Rb₂Pt in Fm-3m was studied in MACE-MPA-0+D3(BJ) (machine-learned potential), where its cell volume per atom equals 42 A^3/atom.

Within DFT (PBEsol), CaNiCu in Imma is found to have a cell volume per atom of 15 A^3/atom.

Within SevenNet-l3i5 (machine-learned potential), TaRuFeZn in F-43m is found to have a longitudinal acoustic velocity (polycrystalline average) of 4.931 km/s, a polycrystalline transverse sound velocity of 1.931 km/s and a θD from the mean sound velocity of 270.1 K.

RhCu₂Zn₃ in P4/mmm was studied in r2SCAN meta-GGA, where its ρ0 × λ (∥ c) equals 10.26 10⁻¹⁶ Ω m².

Within DFT (PBEsol), MnP-type NiSi in Pnma ([100] axis strained uniaxially by -1%) is found to have an electronic density of states near the Fermi level (within about 0.2 eV) of 0.237 states/eV per atom, a total energy per atom referenced to zero strain of 0.585 meV/atom and a stress along the uniaxial loading direction (positive for tension) of -1.545 GPa.

CuZn2Al in Pmmn was studied in SG4, where its electronic density of states near the Fermi level (within about 0.2 eV) equals 0.202 states/eV per atom.

ZrPd₃ in I4/mmm was studied in DFT (PBEsol), where its θD from the mean sound velocity equals 359.2 K.

Within PET-OMat-S (machine-learned potential), YPt₃Ga₄ in P4/mmm is found to have a G_Hill of 18.45 GPa, a Young's modulus (Voigt–Reuss–Hill average) of 52.49 GPa, a C11 of 121.5 GPa, a C12 of 102.9 GPa, a C13 of 108.0 GPa and a C33 of 152.0 GPa.